DFT results

Ga2Al2GeO8 [C2/m] by r2SCAN meta-GGA → shear modulus 98 GPa, Young's modulus 249 GPa
hexagonal NaGeN [#186] by r2SCAN meta-GGA → shear modulus 39 GPa, Young's modulus 101 GPa
orthorhombic Al2CTe [#33] by r2SCAN meta-GGA → shear modulus 59 GPa, Young's modulus 147 GPa
orthorhombic Zn3Tl2Te4 [#72] by r2SCAN+rVV10 → shear modulus 10 GPa, Young's modulus 26 GPa
AgZnAuSiTe4 [I-4] by r2SCAN+rVV10 → shear modulus 19 GPa, Young's modulus 50 GPa
Ba2CaAl2O6 [R-3m] by r2SCAN meta-GGA → shear modulus 57 GPa, Young's modulus 144 GPa
rhombohedral Y3O [#167] by r2SCAN meta-GGA → shear modulus 35 GPa, Young's modulus 91 GPa
Hf3ZrNb2Al2 [Pm] by r2SCAN meta-GGA → shear modulus 48 GPa, Young's modulus 127 GPa